DFT results

crystal & symmetry & case & functional & remark & result \\
\hline
the reaction SiH3OC(CH3)(CHC(CH3)(O))* → acac* + SiH3* on Ni/Si-terminated NiSi(010) (axes b < a < c) & - & acac: acetylacetonate & harmonic transition-state theory on optB88-vdW//rev-vdW-DF2 & the same calculation in rev-vdW-DF2 missed its lab check on barriers; a pose with a barely broken bond is lower & log10 of the backward rate constant in s⁻¹ (300 °C, per site at unit coverages) 3.2 \\
amorphous 2:1:2 indium-gallium-zinc oxide & - & Zn atom (bonded to 4 O; 3.94 Å from the defect) at an O vacancy with one H 2.2 Å away (charge -1; as H on metal; the missing O was bonded to 3 In and 1 Ga; the metals nearest to the vacant site are Ga at 1.6 Å, In at 2.2 Å, In at 2.5 Å, In at 2.5 Å and Ga at 3.4 Å) & DFT-r2SCAN & not checked against measurements; a learned potential made the glass; it may ionize in a larger cell; metals trap two of the electrons, and in HSE06 such forms are almost never as stable as charge +1; without the cell's charged background, about 0.2 eV higher per unit of positive charge; with the core hole its sign may differ & initial-state Zn 1s binding-energy shift (relative to its element's mean in the defect-free film) -0.39 eV; initial-state Zn 1s binding-energy shift (relative to the same atom without the defect) 0.07 eV \\
Ta2AlC & P63/mmc & Sc migration by the vacancy mechanism, starting from Sc on Al's site and a vacancy of Al, whose lowest pair has Sc moved to Ta's site & DFT-r2SCAN & this method missed its lab check; diffusion in real samples may be far faster & activation energy of diffusion with equilibrium vacancies (against bulk Al) 4.07 eV \\
pristine (110) facet of Cu & - & ordered monolayer of the phosphonic acid C10H6F17O3P (R-PO(OH)2 → RPO3H* + ½ H2, R = 1H,1H,2H,2H-perfluorodecyl), 3.19 molecules per nm², 2 per cell & rev-vdW-DF2 & this kind of calculation missed its lab check; such tilts were far too large & mean tilt of the tails from the surface normal 40.5 degrees \\
amorphous In-Ga-O with In:Ga = 1:2 & - & defect-free & r²SCAN with semicore states & such values missed their lab check; a learned potential made the glass & mean size of the quadrupole coupling C_Q of ⁷¹Ga (highest of 8 quenched samples) 20.4 MHz; scatter (1σ) of the mean size of the quadrupole coupling C_Q of ⁷¹Ga (over 8 quenched samples) 0.9 MHz \\
Al2O3 on (0001) GaN & - & Ga atom (bonded to 1 H at 1.66 Å and 3 N at 1.92 to 1.94 Å; bonded to the added H; 0.9 Å into the GaN from the interface at the Ga face (0001) of GaN) at an O vacancy with added 2 H (charge +2; 0.9 Å into the amorphous Al2O3 from the interface at the Ga face (0001) of GaN) in a stack & r²SCAN ΔSCF on HSE06 geometries & atoms' shifts narrowly missed their lab check; one small model of the interface; the glass has partly ordered & core-level Ga 2p binding-energy shift (relative to the mean line inside the GaN without the defect) 0.82 eV \\
a free-standing (-111) film of 6 cation layers cut from monoclinic (P21/c) ZrO2 & - & bare, doped with 2 Dy for Zr and 1 O vacancy per 44 Å² cell, dopants in the outermost cation layer & PBEsol on r²SCAN+rVV10 geometries & not checked against measurements & solution energy (taking up bixbyite Dy2O3 and giving off monoclinic ZrO2) -0.283 eV per Dy; change on doping in the vacuum-level step (face near the dopants minus far face) -0.95 eV \\
parallel bilayer of GaSe-type InS on SnSe2 in AbC CaaC stacking & - & sites lettered from the bottom, anions in capitals, strained to a common lattice & optB86b-vdW & not checked against measurements & electrostatic potential step (vacuum above minus below) 10.3 mV \\